Simulation summary

| compound | space group | case | method | remark | computed smallest direct gap [eV] |
|---|---|---|---|---|---|
| CdPb3SSe3(010) surface | Cm | 8.4 Å thick layer | r2SCAN+rVV10 | - | 1.886 |
| AgSTl(010) surface | Pnma | 4.3 Å thick layer | HSE06 | - | 2.488 |
| CaMg5P4 | P-3m1 | - | r2SCAN | - | 2.633 |
| LaSSeTl(11-20) surface | R3m | 6.4 Å thick layer | N12-SX | - | 2.239 |
| SrS3 | Aea2 | (100) surface, 10.1 Å film | HSE06 | - | 2.093 |
| ordered MgSe0.5Te0.5(110) surface | P4/mmm | 17.1 Å thick layer | LDA | - | 0.859 |
| Ca2CdO3(001) surface | Immm | 5.0 Å thick layer | HISS | - | 2.304 |
| BiFr3 | Fm-3m | - | r2SCAN | doubtful: the gap is so narrow that the bands may be crossed or inverted | 0.491 |